HISS predicts that Al₂GaMn (I4/mmm, no. 139) has a net spin moment of 0.9 μB/atom.

hybrid DFT (HSE06) predicts that AlCa₂CoO₅ (P1, no. 1) (remark: not the ground state) has a net spin moment of 0.3 μB/atom.

TM gives DyMn₂Si₂ (I4/mmm, no. 139) a net spin moment of 1.7 μB/atom. Experiment gives it a saturation moment per atom of 1.31 μB (ThCr2Si2 type, powder, 4.2 K, at 20 kOe, Faraday method).

DFT-PBEsol predicts that Co₆GaGe₄Zn (P6/mmm, no. 191) has a net spin moment of 0.1 μB/atom.